{"compound": "O at the Σ5 (310)[001] symmetric tilt grain boundary in bcc Mo", "system": "interstitial, 1.27 solute atoms per nm²", "method": "LAK + Landauer transport", "remark": "the same calculation in r2SCAN missed its lab check on pure metals' clean boundaries; may not be converged", "specific resistance added to the clean boundary's [fΩ m²]": 0.113, "specific resistance [fΩ m²]": 0.816, "mean electron reflection probability [%]": 49.1, "Landauer conductance per area [×10¹⁵ S/m²]": 0.6020}
{"compound": "B at the Σ5 (210)[001] symmetric tilt grain boundary in fcc Ir", "system": "interstitial, 6.05 solute atoms per nm²", "method": "r²SCAN + Landauer transport", "remark": "this method missed its lab check on pure metals' clean boundaries; the solute changed the boundary's structure; may not be converged", "specific resistance added to the clean boundary's [fΩ m²]": 0.495, "specific resistance [fΩ m²]": 0.951, "mean electron reflection probability [%]": 66.1, "Landauer conductance per area [×10¹⁵ S/m²]": 0.6952}
{"compound": "P substituting for Ru at the Σ3 (111)[1-10] symmetric tilt grain boundary in CsCl-type RuAl", "system": "GB solute coverage = 3.24 atoms nm⁻²", "method": "r²SCAN + Landauer transport", "remark": "this method missed its lab check on pure metals' clean boundaries; may not be converged", "specific resistance added to the clean boundary's [fΩ m²]": 0.57, "specific resistance [fΩ m²]": 2.08, "mean electron reflection probability [%]": 74.2, "Landauer conductance per area [×10¹⁵ S/m²]": 0.3574}
{"compound": "Si in fcc Rh (at the Σ7 (321)[-111] STGB)", "system": "substitutional at Rh site, 1.23 solute atoms/nm²", "method": "r²SCAN + Landauer transport", "remark": "this method missed its lab check on pure metals' clean boundaries; may not be converged", "specific resistance added to the clean boundary's [fΩ m²]": -0.012, "specific resistance [fΩ m²]": 0.492, "mean electron reflection probability [%]": 53.2, "Landauer conductance per area [×10¹⁵ S/m²]": 1.082}
{"compound": "Mg at the Σ7 (21-30)[0001] symmetric tilt grain boundary in hcp Ru", "system": "substituting for Ru, 1.64 solute atoms per nm²", "method": "PBEsol + Landauer transport", "remark": "the same calculation in r2SCAN missed its lab check on pure metals' clean boundaries; may not be converged", "specific resistance added to the clean boundary's [fΩ m²]": 0.149, "specific resistance [fΩ m²]": 0.728, "mean electron reflection probability [%]": 51.5, "Landauer conductance per area [×10¹⁵ S/m²]": 0.7074}
{"compound": "S solute at the Σ9 (221)[1-10] STGB in fcc Cu", "system": "substitutional at Cu site, 1.3 solute atoms/nm²", "method": "PBEsol + Landauer transport", "remark": "the same calculation in r2SCAN missed its lab check on pure metals' clean boundaries", "specific resistance added to the clean boundary's [fΩ m²]": 0.135, "specific resistance [fΩ m²]": 0.381, "mean electron reflection probability [%]": 30.3, "Landauer conductance per area [×10¹⁵ S/m²]": 0.7951}
{"compound": "substitutional Si on Al sites at the Σ5 (310)[001] STGB in L1₂ Al3Sc", "system": "GB solute coverage = 0.95 atoms nm⁻²", "method": "r²SCAN + Landauer transport", "remark": "this method missed its lab check on pure metals' clean boundaries; may not be converged", "specific resistance added to the clean boundary's [fΩ m²]": 0, "specific resistance [fΩ m²]": 1.79, "mean electron reflection probability [%]": 50.9, "Landauer conductance per area [×10¹⁵ S/m²]": 0.2844}
{"compound": "fluorite CoSi2 Σ11 (113)[1-10] STGB containing S substituted for Co", "system": "GB solute coverage = 1.07 atoms nm⁻²", "method": "LAK + Landauer transport", "remark": "the same calculation in r2SCAN missed its lab check on pure metals' clean boundaries; may not be converged", "specific resistance added to the clean boundary's [fΩ m²]": 0.1, "specific resistance [fΩ m²]": 2.16, "mean electron reflection probability [%]": 63.2, "Landauer conductance per area [×10¹⁵ S/m²]": 0.2921}
{"compound": "Σ5 (210)[001] symmetric tilt GB in CsCl-type NiAl with S on Al sites", "system": "GB solute coverage = 1.36 atoms nm⁻²", "method": "PBEsol + Landauer transport", "remark": "the same calculation in r2SCAN missed its lab check on pure metals' clean boundaries; may not be converged", "specific resistance added to the clean boundary's [fΩ m²]": -0.002, "specific resistance [fΩ m²]": 0.781, "mean electron reflection probability [%]": 44.4, "Landauer conductance per area [×10¹⁵ S/m²]": 0.5684}
{"compound": "Ti replacing Si at the (101) twin boundary of C54-type TiSi2", "system": "areal solute density 1.24 atoms/nm², lattice parameters ordered a < b < c", "method": "PBEsol + Landauer transport", "remark": "the same calculation in r2SCAN missed its lab check on pure metals' clean boundaries; may not be converged", "specific resistance added to the clean boundary's [fΩ m²]": 0.491, "specific resistance [fΩ m²]": 1.46, "mean electron reflection probability [%]": 48.4, "Landauer conductance per area [×10¹⁵ S/m²]": 0.3315}
{"compound": "Co at the Σ3 (111)[1-10] symmetric tilt grain boundary in bcc W", "system": "interstitial, 1.44 solute atoms/nm²", "method": "PBEsol with spin–orbit coupling + Landauer transport", "remark": "the same calculation in r2SCAN missed its lab check on pure metals' clean boundaries; may not be converged", "specific resistance added to the clean boundary's [fΩ m²]": -0.19, "specific resistance [fΩ m²]": 1.25, "mean electron reflection probability [%]": 49.7, "Landauer conductance per area [×10¹⁵ S/m²]": 0.3972}
{"compound": "Mn substituting for Si at the (110) twin boundary in MnP-type NiSi", "system": "2.94 solute atoms per nm²", "method": "PBEsol + Landauer transport", "remark": "the same calculation in r2SCAN missed its lab check on pure metals' clean boundaries; what a magnetic solute adds depends strongly on the functional; may not be converged", "specific resistance added to the clean boundary's [fΩ m²]": 0.48, "specific resistance [fΩ m²]": 1.62, "mean electron reflection probability [%]": 50.0, "Landauer conductance per area [×10¹⁵ S/m²]": 0.3081}